Computed values

Calculations on Nb3Rh in Pm-3n with r2SCAN yield a resistivity rise at 300 K of 0.36 % per K, a resistivity at 77 K of 4.8 μΩ cm, a resistivity of 8nm wire along best of three axes at 300 K of 45 μΩ cm, a current weighted mean free path at 300 K of 5.0 nm, a Drude lifetime at 300 K of 10 fs and an electronic thermal conductivity by Wiedemann Franz at 300 K of 23 W/(m K).
With r2SCAN, we obtain for YCo2Si2 in I4/mmm a resistivity rise at 300 K of 0.40 % per K, a resistivity at 77 K of 1.2 μΩ cm, a resistivity of 8nm wire along best of three axes at 300 K of 17 μΩ cm, a current weighted mean free path at 300 K of 13 nm, a Drude lifetime at 300 K of 24 fs and an electronic thermal conductivity by Wiedemann Franz at 300 K of 60 W/(m K).
With PBEsol+SOC, we obtain for orthorhombic Hf$_{2}$ZrN in Cmmm a resistivity rise at 300 K of 0.39 % per K, a resistivity at 77 K of 3.1 μΩ cm, a resistivity of 8nm wire along best of three axes at 300 K of 33 μΩ cm, a current weighted mean free path at 300 K of 8.9 nm, a Drude lifetime at 300 K of 17 fs and an electronic thermal conductivity by Wiedemann Franz at 300 K of 32 W/(m K).
With r2SCAN, we obtain for hexagonal Ba$_{3}$Ga$_{2}$Al$_{3}$ in P6$_{3}$/mmc a resistivity rise at 300 K of 0.35 % per K, a resistivity at 77 K of 18 μΩ cm, a resistivity of 8nm wire along best of three axes at 300 K of 110 μΩ cm, a current weighted mean free path at 300 K of 3.6 nm, a Drude lifetime at 300 K of 7.1 fs and an electronic thermal conductivity by Wiedemann Franz at 300 K of 7.7 W/(m K).
Calculations on tetragonal hafnium(II) hydride with r2SCAN yield a resistivity rise at 300 K of 0.39 % per K, a resistivity at 77 K of 2.6 μΩ cm, a resistivity of 8nm wire along best of three axes at 300 K of 36 μΩ cm, a current weighted mean free path at 300 K of 15 nm, a Drude lifetime at 300 K of 22 fs and an electronic thermal conductivity by Wiedemann Franz at 300 K of 54 W/(m K).
Calculations on Ti2AlC MAX phase in P63/mmc with r2SCAN yield a resistivity rise at 300 K of 0.45 % per K, a resistivity at 77 K of 0.66 μΩ cm, a resistivity of 8nm wire along best of three axes at 300 K of 17 μΩ cm, a current weighted mean free path at 300 K of 16 nm, a Drude lifetime at 300 K of 28 fs and an electronic thermal conductivity by Wiedemann Franz at 300 K of 65 W/(m K).
Calculations on hexagonal Zr$_{3}$RhIrIn$_{3}$ in P-6 with PBEsol+SOC yield a resistivity rise at 300 K of 0.35 % per K, a resistivity at 77 K of 6.6 μΩ cm, a resistivity of 8nm wire along best of three axes at 300 K of 27 μΩ cm, a current weighted mean free path at 300 K of 6.5 nm, a Drude lifetime at 300 K of 13 fs and an electronic thermal conductivity by Wiedemann Franz at 300 K of 19 W/(m K).
Calculations on orthorhombic BaCuSn$_{2}$ in Cmcm with PBEsol+SOC yield a resistivity rise at 300 K of 0.34 % per K, a resistivity at 77 K of 8.2 μΩ cm, a resistivity of 8nm wire along best of three axes at 300 K of 47 μΩ cm, a current weighted mean free path at 300 K of 6.4 nm, a Drude lifetime at 300 K of 8.8 fs and an electronic thermal conductivity by Wiedemann Franz at 300 K of 20 W/(m K).
Calculations on DyOsB2 in Pnma with r2SCAN yield a resistivity rise at 300 K of 0.42 % per K, a resistivity at 77 K of 22 μΩ cm, a resistivity of 8nm wire along best of three axes at 300 K of 160 μΩ cm, a current weighted mean free path at 300 K of 2.3 nm, a Drude lifetime at 300 K of 8.3 fs and an electronic thermal conductivity by Wiedemann Franz at 300 K of 4.5 W/(m K).
With r2SCAN, we obtain for rhombohedral Rh$_{4}$AlSi$_{3}$ in R3 a resistivity rise at 300 K of 0.37 % per K, a resistivity at 77 K of 13 μΩ cm, a resistivity of 8nm wire along best of three axes at 300 K of 100 μΩ cm, a current weighted mean free path at 300 K of 1.8 nm, a Drude lifetime at 300 K of 5.6 fs and an electronic thermal conductivity by Wiedemann Franz at 300 K of 8.0 W/(m K).
With r2SCAN, we obtain for hexagonal Zr$_{5}$Sn$_{3}$N in P6$_{3}$/mcm a resistivity rise at 300 K of 0.37 % per K, a resistivity at 77 K of 13 μΩ cm, a resistivity of 8nm wire along best of three axes at 300 K of 63 μΩ cm, a current weighted mean free path at 300 K of 3.7 nm, a Drude lifetime at 300 K of 9.8 fs and an electronic thermal conductivity by Wiedemann Franz at 300 K of 9.2 W/(m K).
With r2SCAN, we obtain for orthorhombic Cu$_{6}$AlGe in Pmm2 a resistivity rise at 300 K of 0.36 % per K, a resistivity at 77 K of 1.0 μΩ cm, a resistivity of 8nm wire along best of three axes at 300 K of 12 μΩ cm, a current weighted mean free path at 300 K of 15 nm, a Drude lifetime at 300 K of 14 fs and an electronic thermal conductivity by Wiedemann Franz at 300 K of 110 W/(m K).
Calculations on tetragonal Pt$_{5}$ZnAs in P4/mmm with r2SCAN yield a resistivity rise at 300 K of 0.34 % per K, a resistivity at 77 K of 5.3 μΩ cm, a resistivity of 8nm wire along best of three axes at 300 K of 42 μΩ cm, a current weighted mean free path at 300 K of 7.3 nm, a Drude lifetime at 300 K of 10 fs and an electronic thermal conductivity by Wiedemann Franz at 300 K of 29 W/(m K).
With r2SCAN, we obtain for hexagonal CaGaGe in P6$_{3}$/mmc a resistivity rise at 300 K of 0.35 % per K, a resistivity at 77 K of 22 μΩ cm, a resistivity of 8nm wire along best of three axes at 300 K of 99 μΩ cm, a current weighted mean free path at 300 K of 6.4 nm, a Drude lifetime at 300 K of 8.8 fs and an electronic thermal conductivity by Wiedemann Franz at 300 K of 6.6 W/(m K).
With r2SCAN, we obtain for HoRuGa3 in Pm-3m a resistivity rise at 300 K of 0.35 % per K, a resistivity at 77 K of 6.4 μΩ cm, a resistivity of 8nm wire along best of three axes at 300 K of 67 μΩ cm, a current weighted mean free path at 300 K of 6.4 nm, a Drude lifetime at 300 K of 11 fs and an electronic thermal conductivity by Wiedemann Franz at 300 K of 21 W/(m K).
With r2SCAN, we obtain for Ni<sub>4</sub>TbB in P6/mmm, No. 191 a resistivity rise at 300 K of 0.38 % per K, a resistivity at 77 K of 2.7 μΩ cm, a resistivity of 8nm wire along best of three axes at 300 K of 16 μΩ cm, a current weighted mean free path at 300 K of 9.4 nm, a Drude lifetime at 300 K of 20 fs and an electronic thermal conductivity by Wiedemann Franz at 300 K of 40 W/(m K).
Calculations on ScRhSi2 in Pnma with r2SCAN yield a resistivity rise at 300 K of 0.40 % per K, a resistivity at 77 K of 4.3 μΩ cm, a resistivity of 8nm wire along best of three axes at 300 K of 40 μΩ cm, a current weighted mean free path at 300 K of 9.7 nm, a Drude lifetime at 300 K of 18 fs and an electronic thermal conductivity by Wiedemann Franz at 300 K of 18 W/(m K).
With r2SCAN, we obtain for cubic Mg$_{8}$Rh$_{4}$B in Fd-3m a resistivity rise at 300 K of 0.37 % per K, a resistivity at 77 K of 5.3 μΩ cm, a resistivity of 8nm wire along best of three axes at 300 K of 54 μΩ cm, a current weighted mean free path at 300 K of 6.6 nm, a Drude lifetime at 300 K of 11 fs and an electronic thermal conductivity by Wiedemann Franz at 300 K of 23 W/(m K).
Calculations on FeB-type hafnium monosilicide with PBEsol+SOC yield a resistivity rise at 300 K of 0.39 % per K, a resistivity at 77 K of 3.2 μΩ cm, a resistivity of 8nm wire along best of three axes at 300 K of 65 μΩ cm, a current weighted mean free path at 300 K of 17 nm, a Drude lifetime at 300 K of 35 fs and an electronic thermal conductivity by Wiedemann Franz at 300 K of 30 W/(m K).
Calculations on orthorhombic TaPt$_{3}$ in Pmmn with r2SCAN yield a resistivity rise at 300 K of 0.35 % per K, a resistivity at 77 K of 6.2 μΩ cm, a resistivity of 8nm wire along best of three axes at 300 K of 40 μΩ cm, a current weighted mean free path at 300 K of 6.4 nm, a Drude lifetime at 300 K of 10 fs and an electronic thermal conductivity by Wiedemann Franz at 300 K of 22 W/(m K).
With r2SCAN, we obtain for orthorhombic Sc$_{3}$GeS$_{2}$ in Immm a resistivity rise at 300 K of 0.39 % per K, a resistivity at 77 K of 1.8 μΩ cm, a resistivity of 8nm wire along best of three axes at 300 K of 30 μΩ cm, a current weighted mean free path at 300 K of 10 nm, a Drude lifetime at 300 K of 15 fs and an electronic thermal conductivity by Wiedemann Franz at 300 K of 39 W/(m K).
Calculations on trigonal Sc$_{3}$As$_{2}$S in P-3m1 with r2SCAN yield a resistivity rise at 300 K of 0.39 % per K, a resistivity at 77 K of 2.0 μΩ cm, a resistivity of 8nm wire along best of three axes at 300 K of 43 μΩ cm, a current weighted mean free path at 300 K of 9.9 nm, a Drude lifetime at 300 K of 14 fs and an electronic thermal conductivity by Wiedemann Franz at 300 K of 38 W/(m K).
Calculations on monoclinic Nb$_{2}$VC$_{2}$ in C2/m with r2SCAN yield a resistivity rise at 300 K of 0.43 % per K, a resistivity at 77 K of 2.4 μΩ cm, a resistivity of 8nm wire along best of three axes at 300 K of 38 μΩ cm, a current weighted mean free path at 300 K of 6.0 nm, a Drude lifetime at 300 K of 13 fs and an electronic thermal conductivity by Wiedemann Franz at 300 K of 28 W/(m K).
With r2SCAN, we obtain for cubic perovskite BaNbO$_{3}$ a resistivity rise at 300 K of 0.50 % per K, a resistivity at 77 K of 0.51 μΩ cm, a resistivity of 8nm wire along best of three axes at 300 K of 21 μΩ cm, a current weighted mean free path at 300 K of 16 nm, a Drude lifetime at 300 K of 23 fs and an electronic thermal conductivity by Wiedemann Franz at 300 K of 74 W/(m K).
With r2SCAN, we obtain for Hf2NbC3 in P-3m1 a resistivity rise at 300 K of 0.45 % per K, a resistivity at 77 K of 2.7 μΩ cm, a resistivity of 8nm wire along best of three axes at 300 K of 46 μΩ cm, a current weighted mean free path at 300 K of 5.7 nm, a Drude lifetime at 300 K of 8.0 fs and an electronic thermal conductivity by Wiedemann Franz at 300 K of 28 W/(m K).
Calculations on tetragonal La$_{2}$PtAuAl$_{6}$ in P4mm with PBEsol+SOC yield a resistivity rise at 300 K of 0.37 % per K, a resistivity at 77 K of 4.7 μΩ cm, a resistivity of 8nm wire along best of three axes at 300 K of 48 μΩ cm, a current weighted mean free path at 300 K of 7.6 nm, a Drude lifetime at 300 K of 12 fs and an electronic thermal conductivity by Wiedemann Franz at 300 K of 25 W/(m K).
Calculations on tetragonal Nb$_{3}$Ga$_{2}$ in P4/mbm with r2SCAN yield a resistivity rise at 300 K of 0.37 % per K, a resistivity at 77 K of 2.5 μΩ cm, a resistivity of 8nm wire along best of three axes at 300 K of 24 μΩ cm, a current weighted mean free path at 300 K of 10 nm, a Drude lifetime at 300 K of 19 fs and an electronic thermal conductivity by Wiedemann Franz at 300 K of 39 W/(m K).
With r2SCAN, we obtain for LaMg2 in P63/mmc a resistivity rise at 300 K of 0.34 % per K, a resistivity at 77 K of 33 μΩ cm, a resistivity of 8nm wire along best of three axes at 300 K of 170 μΩ cm, a current weighted mean free path at 300 K of 2.1 nm, a Drude lifetime at 300 K of 5.3 fs and an electronic thermal conductivity by Wiedemann Franz at 300 K of 4.8 W/(m K).
With r2SCAN, we obtain for hexagonal YPdIn in P-62m a resistivity rise at 300 K of 0.35 % per K, a resistivity at 77 K of 10 μΩ cm, a resistivity of 8nm wire along best of three axes at 300 K of 35 μΩ cm, a current weighted mean free path at 300 K of 4.4 nm, a Drude lifetime at 300 K of 6.7 fs and an electronic thermal conductivity by Wiedemann Franz at 300 K of 14 W/(m K).
With r2SCAN, we obtain for hexagonal ScZnSn in P6$_{3}$/mmc a resistivity rise at 300 K of 0.36 % per K, a resistivity at 77 K of 4.0 μΩ cm, a resistivity of 8nm wire along best of three axes at 300 K of 68 μΩ cm, a current weighted mean free path at 300 K of 18 nm, a Drude lifetime at 300 K of 35 fs and an electronic thermal conductivity by Wiedemann Franz at 300 K of 29 W/(m K).
With r2SCAN, we obtain for Heusler ScNi$_{2}$Sn a resistivity rise at 300 K of 0.35 % per K, a resistivity at 77 K of 8.3 μΩ cm, a resistivity of 8nm wire along best of three axes at 300 K of 54 μΩ cm, a current weighted mean free path at 300 K of 3.7 nm, a Drude lifetime at 300 K of 7.4 fs and an electronic thermal conductivity by Wiedemann Franz at 300 K of 17 W/(m K).
With r2SCAN, we obtain for Li3Hg in Fm-3m a resistivity rise at 300 K of 0.36 % per K, a resistivity at 77 K of 4.0 μΩ cm, a resistivity of 8nm wire along best of three axes at 300 K of 32 μΩ cm, a current weighted mean free path at 300 K of 5.2 nm, a Drude lifetime at 300 K of 5.1 fs and an electronic thermal conductivity by Wiedemann Franz at 300 K of 36 W/(m K).